Computed values

At the PBEsol ΔSCF on r2SCAN+rVV10 geometries level, a surface Hf atom (bonded to 6 O, and to O of the adsorbate; 1.3 Å below the adsorbate-free surface's top heavy atom; one of 2 alike) beside intact adsorbed hexafluoroacetylacetone (enol) on clean (-111) face of HfO$_{2}$ in the monoclinic phase (areal coverage of 0.76 per square nanometer) (remark: its lab check passed, but had no case like this; its calibration, in a metal, may not carry over; at best metastable, as a reacted form is lower; less sure for a transition metal in a compound) shows a binding energy E$_{b}$ of the hafnium 4f7/2 level with respect to the vacuum level of the surface without adsorbates (calibrated to one measured line) of 21.17 eV.